Calculated properties

When tetragonal Ge$_{2}$ZrSnO$_{6}$ (P4/mmm) is calculated with MACE-MPA-0 (machine-learned potential) (remark: without LO-TO splitting), the maximum zone-center phonon frequency (no LO-TO splitting) is 779 1/cm.

When monoclinic Pd$_{5}$Au (C2/m) is calculated with EAM (force field) (remark: without LO-TO splitting), the maximum zone-center phonon frequency (no LO-TO splitting) is 200 1/cm.